Calculated properties

Compound & Space group & Case & Theory & Remark & Cleaving energy [J m-2] \\
\hline
hexagonal GaTe & P63/mmc & sheet, 3 layers & PBEsol+D3 & - & 0.33 \\
3R-molybdenum disulfide & - & 2D form, 1 layer & PBE+D3(BJ) & - & 0.53 \\
In$_{5}$GaSe$_{6}$ & Cm & 2D form, 2 layers & PET-OMAD-S+D3(BJ) (machine-learned potential) & - & 0.50 \\
W2S3Se & P2/m & sheet, 2 layers & PET-OMat-S+D3(BJ) (machine-learned potential) & - & 0.56 \\
InSbTe$_{3}$ & R3m & 2D form, 3 layers & PBE+D3(BJ) & - & 0.49 \\
AlSe (aluminum monoselenide) & C2/m & 2D form, 2 layers & r2SCAN+D3(BJ) & - & 0.24 \\
Hf$_{2}$TiS$_{6}$ & C2/m & 2D form, 1 layer & rev-vdW-DF2 & - & 0.34 \\
Sn$_{3}$ZnO$_{4}$ & Pmm2 & 2D form, 2 layers & PBE+D3(BJ) & - & 0.45 \\
LiBiCl$_{4}$ & C2/m & 2D form, 1 layer & PBE+D3(BJ) & - & 0.18 \\
SnCuO$_{2}$ & P4mm & 2D form, 1 layer & PBE+D3(BJ) & doubtful & 0.40 \\
BiSbSeTe$_{2}$ & R3m & 2D form, 3 layers & PET-MAD-S 1.6+D3(BJ) (machine-learned potential) & - & 0.36 \\
3R-tungsten disulfide & R3m & 2D form, 3 layers & PET-OMat-S+D3(BJ) (machine-learned potential) & - & 0.57 \\
BiSbS$_{3}$ & Cm & 2D form, 3 layers & PBE+D3(BJ) & - & 0.34 \\
ordered GeS$_{0.5}$Se$_{0.5}$ & Pmc2$_{1}$ & 2D form, 2 layers & LDA & - & 0.55 \\
graphite (carbon) & P6$_{3}$/mmc & 2D form, 4 layers & r2SCAN+rVV10 & - & 0.42 \\
MoSeTe & R3m & 2D form, 1 layer & PBE+D3(BJ) & - & 0.59 \\